Computed values

| Crystal | Symmetry | System | Method | Theoretical bandgap [eV] |
|---|---|---|---|---|
| orthorhombic VWCN | Pmm2 | in the unit cell of TaWCN | DFT-PBEsol | 0.00 |
| monoclinic ordered Zr0.25Ti0.75O2 | Cm | - | hybrid DFT (HSE06) | 4.37 |